According to r²SCAN+U, AgBiCoF6 [P-31c] has an electrons per atom (filled shells, Co 3d) of 7.1, a band centre from the valence band top (filled shells, Co 3d) of -2.58 eV, an electrons per atom (filled shells, F 2p) of 5.7 and a band centre from the valence band top (filled shells, F 2p) of -4.23 eV.